r²SCAN+rVV10 run on Y3AlO6 [Cmc21] finished: formation energy = -3.79 eV per atom
r2SCAN run on orthorhombic Tb₃NiSi₂ [No. 62] finished: formation energy = -0.81 eV per atom
r2SCAN run on orthorhombic Mg₇Tl₅ [No. 65] finished: formation energy = -0.03 eV per atom
r²SCAN+rVV10 run on rhombohedral RbCd(NO₂)₃ [No. 146] finished: formation energy = -0.76 eV per atom